GaMg (#187) / PBEsol / compression modulus: 50 GPa
HfSeS (#156) / HSE06+D3(BJ) / calculated E$_{gap}$: 1.44 eV